{"compound": "ScLiSSe", "space_group": "R3m", "method": "LAK", "average volume per atom [Å³ per atom]": 21.8}
{"compound": "LaY3TeSe3At4", "space_group": "Cm", "method": "rVV10", "remark": "doubtful", "CBM effective mass [m_0]": 1.28}
{"compound": "GeIn2S6Si", "space_group": "Cm", "method": "HSE06+D3(BJ)", "formation enthalpy [eV atom⁻¹]": -0.66}
{"compound": "STe5Zr3", "space_group": "P3m1", "method": "HSE", "remark": "doubtful: it includes the strain energy of another functional's geometry", "formation enthalpy [eV atom⁻¹]": -1.16}